Computed values

| crystal | space group | theory | alloy formation enthalpy from the C2/m parent compounds MgPb4Se5 and MgSn4Se5 [meV per atom] |
|---|---|---|---|
| MgSn3PbSe5 | #8 | GGA-PBEsol | 2.221 |